DFT results

According to r2SCAN+rVV10, Ba5TeS4 in C2/m has a vibrational free energy (50 K) of 21 meV/atom, a vibrational free energy (100 K) of 15 meV/atom, a vibrational free energy (200 K) of -11 meV/atom, a vibrational free energy (298 K) of -48 meV/atom, a vibrational free energy (600 K) of -207 meV/atom and a vibrational free energy (1000 K) of -478 meV/atom. At the r2SCAN+rVV10 level, CuIn<sub>3</sub>Sb<sub>2</sub>Te<sub>2</sub> in P-4m2 shows a vibrational free energy (50 K) of 20 meV/atom, a vibrational free energy (100 K) of 13 meV/atom, a vibrational free energy (200 K) of -16 meV/atom, a vibrational free energy (298 K) of -55 meV/atom, a vibrational free energy (600 K) of -222 meV/atom and a vibrational free energy (1000 K) of -503 meV/atom. According to r2SCAN+U, CoCrLa<sub>2</sub>O<sub>6</sub> in P2<sub>1</sub>/c has a vibrational free energy (50 K) of 62 meV/atom, a vibrational free energy (100 K) of 61 meV/atom, a vibrational free energy (200 K) of 52 meV/atom, a vibrational free energy (298 K) of 35 meV/atom, a vibrational free energy (600 K) of -53 meV/atom and a vibrational free energy (1000 K) of -225 meV/atom. At the r2SCAN meta-GGA level, Ga2TaSbO8 in Cmmm shows a vibrational free energy (50 K) of 72 meV/atom, a vibrational free energy (100 K) of 71 meV/atom, a vibrational free energy (200 K) of 63 meV/atom, a vibrational free energy (298 K) of 49 meV/atom, a vibrational free energy (600 K) of -30 meV/atom and a vibrational free energy (1000 K) of -190 meV/atom. At the r2SCAN+U level, LiMnPO4 in Cmcm shows a vibrational free energy (50 K) of 85 meV/atom, a vibrational free energy (100 K) of 84 meV/atom, a vibrational free energy (200 K) of 76 meV/atom, a vibrational free energy (298 K) of 63 meV/atom, a vibrational free energy (600 K) of -12 meV/atom and a vibrational free energy (1000 K) of -163 meV/atom. At the r2SCAN+U level, Mg<sub>14</sub>NiO<sub>16</sub>V in P4/mmm shows a vibrational free energy (50 K) of 73 meV/atom, a vibrational free energy (100 K) of 73 meV/atom, a vibrational free energy (200 K) of 68 meV/atom, a vibrational free energy (298 K) of 57 meV/atom, a vibrational free energy (600 K) of -11 meV/atom and a vibrational free energy (1000 K) of -158 meV/atom. At the r2SCAN meta-GGA level, CoNdSi<sub>3</sub> in I4mm shows a vibrational free energy (50 K) of 43 meV/atom, a vibrational free energy (100 K) of 41 meV/atom, a vibrational free energy (200 K) of 29 meV/atom, a vibrational free energy (298 K) of 6 meV/atom, a vibrational free energy (600 K) of -103 meV/atom and a vibrational free energy (1000 K) of -307 meV/atom. At the r2SCAN meta-GGA level, Lu<sub>2</sub>O<sub>2</sub>S (lutetium oxysulfide) in P-3m1 shows a vibrational free energy (50 K) of 52 meV/atom, a vibrational free energy (100 K) of 49 meV/atom, a vibrational free energy (200 K) of 37 meV/atom, a vibrational free energy (298 K) of 16 meV/atom, a vibrational free energy (600 K) of -87 meV/atom and a vibrational free energy (1000 K) of -282 meV/atom. According to r2SCAN+rVV10, BaV2O2F8 in P-1 has a vibrational free energy (50 K) of 61 meV/atom, a vibrational free energy (100 K) of 59 meV/atom, a vibrational free energy (200 K) of 47 meV/atom, a vibrational free energy (298 K) of 26 meV/atom, a vibrational free energy (600 K) of -73 meV/atom and a vibrational free energy (1000 K) of -261 meV/atom. At the r2SCAN+rVV10 level, AuBr (gold(I) bromide) in P4<sub>2</sub>/ncm shows a vibrational free energy (50 K) of 16 meV/atom, a vibrational free energy (100 K) of 6 meV/atom, a vibrational free energy (200 K) of -29 meV/atom, a vibrational free energy (298 K) of -75 meV/atom, a vibrational free energy (600 K) of -261 meV/atom and a vibrational free energy (1000 K) of -567 meV/atom. According to r2SCAN meta-GGA, BInS<sub>2</sub> in R-3m has a vibrational free energy (50 K) of 54 meV/atom, a vibrational free energy (100 K) of 49 meV/atom, a vibrational free energy (200 K) of 31 meV/atom, a vibrational free energy (298 K) of 5 meV/atom, a vibrational free energy (600 K) of -114 meV/atom and a vibrational free energy (1000 K) of -328 meV/atom. At the r2SCAN meta-GGA level, Mg2InCr3S8 in R-3m shows a vibrational free energy (50 K) of 45 meV/atom, a vibrational free energy (100 K) of 43 meV/atom, a vibrational free energy (200 K) of 31 meV/atom, a vibrational free energy (298 K) of 10 meV/atom, a vibrational free energy (600 K) of -96 meV/atom and a vibrational free energy (1000 K) of -294 meV/atom.